OBO* dissociation to BO* + O* at the (0001) surface of ruthenium; r2SCAN+rVV10//rev-vdW-DF2 (remark: not checked against measurements); reaction energy with each species adsorbed separately 0.00 eV
the reaction BH* → B* + H* on Mo(321); optB88-vdW//rev-vdW-DF2 (remark: not checked against measurements); reaction energy with each species adsorbed separately -0.02 eV
amorphous SiO2 with 4.1 OH per nm², reaction [C4H10O3P]* + Ru(PhEt)(Et-chd) → [C4H10O3P]Ru(PhEt)* + Et-chd (Ru(PhEt)(Et-chd) = (1-ethyl-1,4-cyclohexadiene)(ethylbenzene)ruthenium) at a full inhibitor layer of butylphosphonic acid (bound by BuPO3H2 + OH* → PC4H10O3* + H2O; 3.4 per nm²), less one molecule per cell,, 1.45 nm² cell; r2SCAN+rVV10 (remark: not checked against measurements; a spectator ligand has slipped on or left its metal; one patch of a glass that a learned potential made; the separated products may be too high; the slab has a lower form); ΔE, separated reactants → separated products 2.41 eV